Computed values

Task: estimate the DFT (r2SCAN) result for a Nb₃Tc(110) slab (space group P4/mmm).
Answer: surface energy γ 2.64 J/m^2

Task: estimate the DFT (r2SCAN) result for ZrFe₃ (space group P6₃/mmc).
Answer: ρ 7.48 g/cm³, ΔE vs. competing phases 273 meV atom⁻¹, cohesive energy Ec 4.80 eV atom⁻¹ and density of states at the Fermi level 0.66 per eV per atom

Task: estimate the hybrid DFT (HSE06) result for wurtsalt ZnZrN₂.
Answer: wavenumber of the most intense infrared band (HSE06) 278 cm^-1, HSE06 integrated intensity of the strongest infrared band 4943 km/mol per formula unit, total IR intensity per unit volume (HSE06) 138.12 km/mol per Å³, strongest IR line intensity normalized to the sum of all IR intensities, calculated with HSE06 73 % and highest zone-centre vibrational wavenumber from HSE06, excluding the LO shift 696 cm^-1

Task: estimate the DFT (r2SCAN) result for a neutral Pt vacancy (V_Pt) in PtSnTe (space group Pca2₁) (Pt-rich chemical potentials).
Answer: defect formation energy 3.02 eV